DFT results

r2SCAN molecular dynamics gives the recoil ejection of Cl from the surface of initially bare TiN(111), ending in Ti, then modified (N replaced by 3 Cl: 3.2 per nm²) (kick along the outward normal to the Cl atom, which has 3 Cl-Ti bonds to the surface and is outermost, 0.93 nm² cell at 0 K, one trajectory after a recoil of 5.047 eV) an atomic-sphere magnetic moment of the Cl at t = 107.48 fs of 0.36 μ_B.
r2SCAN molecular dynamics predicts that the recoil ejection of Cl from the surface of initially bare Ge(100), with buckled dimers (p(2×2)), then modified (added Cl: 12.5 per nm²) (kick along the outward normal to the Cl atom, which has 1 Cl-Ge bond to the surface and is outermost, 1.28 nm² cell at 0 K, one trajectory after a recoil of 4.793 eV) has an atomic-sphere magnetic moment of the Cl at t = 10.25 fs of 0.00 μ_B, an atomic-sphere magnetic moment of the Cl at t = 22.34 fs of 0.00 μ_B, an atomic-sphere magnetic moment of the Cl at t = 36.59 fs of 0.00 μ_B, an atomic-sphere magnetic moment of the Cl at t = 53.71 fs of 0.37 μ_B, an atomic-sphere magnetic moment of the Cl at t = 73.73 fs of 0.47 μ_B and an atomic-sphere magnetic moment of the Cl at t = 100.05 fs of 0.49 μ_B.